Calculated properties

## monoclinic ZrO2 (space group P2_1/c), As(O) defect, 3-fold Zr-coordinated O site, mean distance 2.09 Å, total magnetic moment 0 μB for q = +7 and 1 μB for q = +6
hybrid DFT (HSE06) results
remark: it has rearranged away from the named sites; one charge is never the lowest (negative U); an unsure charge correction; the carrier changes its orbital on the way; one vibration describes it poorly; from an extrapolated curve; such barriers missed their lab check, and real ones can be far lower
classical e⁻ capture barrier (CCD curve crossing, q_initial = +7): 0.13 eV

## non-polar orthorhombic (Pbcn) HfO2 with Se on 3.12% of the anion sites, relaxed lattice, Hf32O62Se2 simulation cell
DFT (LDA) results
remark: not checked against measurements
calculated energy band gap (counting any defect levels): 2.62 eV